Calculated properties

Calculations on BaRh2Ge2 [I4/mmm, #139] with rev-vdW-DF2 yield an electronic density of states near the Fermi level (within about 0.2 eV) of 0.274 states/eV per atom.